formula  system  theory  remark  result
β-Si3N4(0001) with a mixed termination of 6.0 NH2 nm⁻² and 6.0 NH nm⁻²  etch step (*N)2(*NH)SiF + HF(g) → (*N)2SiF2···*NH2 (HF adding across the Si-N back bond (to *NH); biaxially strained by +4%), computational cell spanning 1.62 nm² in the surface plane  HSE06-D3(BJ)//r²SCAN+rVV10 with a CCSD(T) cluster correction  not checked against measurements  adsorption energy of the pre-reaction complex (negative if exothermic) -0.66 eV; E_rxn (product minus isolated reactants) 0.23 eV
α-cristobalite SiO2(101) with 4.9 single Si-OH groups per nm²  reaction O-HfCl(OH)2* + H2O → O-Hf(OH)3* + HCl (co-reactant's ligand exchange; following O-H* + HfCl4 → O-HfCl3* + HCl and then O-HfCl3* + H2O → O-HfCl2(OH)* + HCl and then O-HfCl2(OH)* + H2O → O-HfCl(OH)2* + HCl; the grafted Hf is bonded to one O and one OH of the surface), cell cross-section 1.63 nm² parallel to the surface  rev-vdW-DF2//r²SCAN+rVV10  not checked against measurements  precursor-state adsorption energy before reaction (negative = bound) -0.68 eV; energy of the separated products relative to the separated reactants 0.35 eV; reaction energy ΔE, separated reactants → adsorbed products (before desorption) -0.02 eV; energy of desorption of the gaseous product 0.37 eV